Task: estimate the dielectric-dependent range-separated hybrid r2SCAN result for As_B defect in a freestanding h-BN monolayer (remark: such values missed their lab check).
Answer: ε(+1/0) − E_v 0.75 eV and (+1/0) charge transition level relative to the vacuum level -7.10 eV

Task: estimate the r2SCAN with HSE06 band edges + a hydrogenic model with r2SCAN's band mass result for Cu at an interstitial site (Cu_i) in 3C-silicon carbide (remark: a lower state may be missing; less sure for a partly filled d or f shell).
Answer: ε(+1/0) − E_v 2.19 eV and E_c − ε(+1/0) 0.04 eV

Q: What does r2SCAN+rVV10+SOC give for Cl atom adsorbed on the surface of a freestanding 1T-SnSe2 monolayer (remark: such values missed their lab check)?
A: The ε(+1/-1) − E_v is 0.76 eV, the E_c − ε(+1/-1) is 0.32 eV and the (+1/-1) charge transition level relative to the vacuum level is -5.54 eV.

Task: estimate the r2SCAN with HSE06 band edges result for W at an interstitial site (W_i) in Pb2ZrTiO6 (PZT 50/50) in R3m (remark: a lower state may be missing; spin-orbit coupling matters here, and is left out; less sure for a partly filled d or f shell; the carriers may be the host's own; a charge may not be stable; the host's gap is unsure).
Answer: ε(-1/-2) − E_v 3.42 eV and E_c − ε(-1/-2) 0.46 eV

Task: estimate the HSEsol result for B on Si's site next to interstitial Ni in diamond cubic Si in Fd-3m (in its lowest form at each charge).
Answer: ε(0/-1) − E_v 0.41 eV, ∂(ε(0/-1) − E_VBM)/∂P -15 meV/GPa and rate of change with pressure of E_C − E_T for the (0/-1) level -2 meV/GPa

Task: estimate the DD-r2SCAN result for C on O's site next to a vacancy of O in monoclinic HfO2 in P21/c (in its lowest form at each charge) (remark: not checked against measurements).
Answer: ε(0/-1) − E_v 4.98 eV, ∂(ε(0/-1) − E_VBM)/∂P 6 meV/GPa and rate of change with pressure of E_C − E_T for the (0/-1) level 2 meV/GPa

Q: What does HSE give for an adatom of H on free-standing monolayer 2H-WSe2 (remark: the same atoms are lower as another defect; such values missed their lab check)?
A: The ε(+1/0) − E_v is 0.92 eV, the E_c − ε(+1/0) is 1.16 eV, the (+1/0) charge transition level relative to the vacuum level is -4.55 eV, the ε(0/-1) − E_v is 1.72 eV, the E_c − ε(0/-1) is 0.36 eV and the (0/-1) charge transition level relative to the vacuum level is -3.76 eV.

Task: estimate the DD-r2SCAN result for Si on Hf's site next to interstitial O in HfZrO4 in Pc (an ordered alloy, in its lowest form at each charge) (remark: not checked against measurements).
Answer: ε(+2/0) − E_v 1.54 eV, ∂(ε(+2/0) − E_VBM)/∂P -14 meV/GPa and rate of change with pressure of E_C − E_T for the (+2/0) level 28 meV/GPa

Q: What does HSE give for Ta substituting for B (Ta_B) in Al7BN8 in Cm (alloy with ordered site occupancies) (remark: spin-orbit coupling matters here, and is left out; less sure for a partly filled d or f shell; the host's gap may be too narrow)?
A: The ε(+2/+1) − E_v is 2.99 eV, the E_c − ε(+2/+1) is 2.07 eV, the ε(+1/0) − E_v is 3.62 eV and the E_c − ε(+1/0) is 1.44 eV.

Task: estimate the r2SCAN with HSE06 band edges result for Zn at an interstitial site (Zn_i) in alpha-quartz silica in P3221 (remark: a lower state may be missing; the host's gap may be too narrow; the carriers probably lie mostly on the host's atoms).
Answer: ε(0/-2) − E_v 6.97 eV and E_c − ε(0/-2) 0.82 eV

Q: What does DD-RSH-CAM give for Pb substituting for Zn (Pb_Zn) in ZnO (zinc oxide) (remark: spin-orbit coupling matters here, and is left out; the host's gap may be too wide)?
A: The ε(+2/+1) − E_v is 2.14 eV, the E_c − ε(+2/+1) is 1.80 eV, the ε(+1/0) − E_v is 2.63 eV and the E_c − ε(+1/0) is 1.31 eV.

Task: estimate the r²SCAN result for Pt substituting for Ga (Pt_Ga) in InGaZnO4 (IGZO) in P2/m (cation-ordered cell, minimum-energy defect configuration for every charge state) (remark: not checked against measurements).
Answer: ε(0/-1) − E_v 1.61 eV, ∂(ε(0/-1) − E_VBM)/∂P 6 meV/GPa and rate of change with pressure of E_C − E_T for the (0/-1) level 14 meV/GPa